DFT (r2SCAN) run on La6Sn2Ge [Amm2] finished: ρλ figure of merit along the worst transport axis = 37.7 ×10⁻¹⁶ Ω m², current spin polarisation P = 0.0 %
r2SCAN+rVV10 run on KAu2SbS4 [I222] finished: electron DOS effective mass = 2.1 mₑ, effective density of states in the conduction band at 300 K = 7.5e+19 per cm³, energy of the next conduction band above the lowest one = 0.97 eV, hole effective mass mh* = 0.64 mₑ, density-of-states mass md* for holes = 0.77 mₑ, effective valence band density of states (300 K) = 1.7e+19 per cm³
r2SCAN+U run on NiCO4 [P21] finished: bulk modulus B0 = 76 GPa
r2SCAN+rVV10 run on C14H16N6NiO4S2 [P-1] finished: shear modulus μ = 7.9 GPa, E = 20.3 GPa, Poisson's ratio = 0.28, ρ = 1.72 g/cm³, bulk modulus −V(∂P/∂V) = 14.6 GPa, universal elastic anisotropy index = 2.6
DFT (r2SCAN) run on LaCo3Si7 [R-3c] finished: density of states at the Fermi level = 0.17 per eV per atom
DFT (r2SCAN) run on PdAu6Al2 [C2/m] finished: average Bader volume per Pd atom = 17.0 Å³, average Bader volume per Au atom = 19.6 Å³, average Bader volume per Al atom = 7.2 Å³
r2SCAN shifted to the HSE06 gap run on BaAcNpN4 [I4mm] finished: calculated onset energy in excess of the band gap Eg = 0.07 eV, photon energy hν at the 10 per micron onset of direct absorption = 2.33 eV, linear absorption coefficient (direct transitions, 589 nm) = 5.5 per μm, ideal solar cell efficiency η (thickness L = 0.5 μm, direct absorption) = 27.7 %
DFT (r2SCAN) run on Ni3Cu3Zn2 [Pmmm] (remark: metallic, and in good metals electrons carry most of the heat) finished: K/G = 2.56, longitudinal sound velocity vL = 5.40 km s⁻¹, transverse wave speed cT = 2.74 km s⁻¹, vm = 3.07 km s⁻¹, Debye temp. = 406 K, minimum phonon thermal conductivity = 1.2 W/(m·K)